Mg$_{2}$AuGaSe$_{4}$ (I-42m, No. 121), (100) face, 8.9 Å thick / DFT-r2SCAN / computed bandgap: 1.6 eV
Cd5S2Se3 (C2), (100) surface, 4.7 Å film / DFT-HSE06 / VBM depth below vacuum: 6.5 eV
In$_{4}$NPAs$_{2}$ (Pmm2, No. 25), Sb substitutional on P (Sb$_\text{P}$), 1 of 4 replaced / PET-OMat-S (machine-learned potential) / energy of substitution: 0.4 eV
SrAu2SiSe4 (I222), (010) surface, 15.4 Å film / HISS (remark: doubtful: it includes the strain energy of another functional's geometry) / surface energy σ: 0.4 J m-2
ScRh2CoB (P4/mmm) / DFT-r2SCAN / density of states within about 0.4 eV of the Fermi energy: 0.294 states/eV per atom / spin polarisation in the vicinity of the Fermi level: -65.99 % / highest spin magnetic moment among all atomic sites: 1.197 μB
ScPt$_{2}$Si (Cmcm, No. 63), (010) face, 4.9 Å thick / DFT-r2SCAN / density of states within about 0.2 eV of the Fermi energy: 0.505 states/eV per atom
MgZn$_{2}$WO$_{6}$ (R3, No. 146), Al substitutional on Zn (Al$_\text{Zn}$) (3-fold site), 1 of 8 replaced / DFT-HSE06 (remark: doubtful: it includes the strain energy of another functional's geometry) / energy of substitution: -2.4 eV
Mg$_{3}$VO$_{4}$ (Pm-3m, No. 221), neutral vanadium on the Mg site, relative to the pure elements, supercell of 32 atoms / DFT-HSE06 (remark: doubtful: it includes the strain energy of another functional's geometry) / formation energy E$_{f}$: 0.7 eV
FrLiZnPo$_{2}$ (I-4m2, No. 119) / DFT-HSE06 / formation energy from the elements: -0.8 eV atom⁻¹
α-OsP4 (P21/c), (010) surface, 14.0 Å film / DFT-HSE06 / EA: 4.7 eV
Ni$_{3}$AsS (Pmc2$_{1}$, No. 26), (110) face, 9.5 Å thick / DFT-HSE06 (remark: doubtful: it includes the strain energy of another functional's geometry) / surface energy σ: 0.8 J m-2
MnAu3 (P63/mmc), (0001) surface, 7.0 Å film / DFT-r2SCAN (remark: not the ground state) / total magnetic moment per atom: 1.2 μB/atom
Hf$_{3}$GeO$_{8}$ (I-42m, No. 121), In substitutional on Hf (In$_\text{Hf}$) (8-fold site), 1 of 12 replaced / r²SCAN+D3(BJ) / energy of substitution: 8.5 eV
BaSr$_{4}$Ca$_{4}$ (I4/mmm, No. 139), neutral N interstitial (N$_\text{i}$), relative to the pure elements, supercell of 27 atoms / MS-B86bl (remark: doubtful: it includes the strain energy of another functional's geometry) / formation energy E$_{f}$: -1.4 eV
Cu2B2S2TeSe (C2) / DFT-PBEsol / polycrystalline shear wave velocity: 3.046 km s⁻¹ / Debye temperature Θ$_{D}$ from the average sound velocity: 400.9 K
Zr$_{2}$VSi$_{2}$ (P4/mbm, No. 127), (100) face, 13.3 Å thick / SOGGA / density of states within about 0.2 eV of the Fermi energy: 0.745 states/eV per atom / spin polarisation in the vicinity of the Fermi level: -9.21 % / highest spin magnetic moment among all atomic sites: 1.662 μB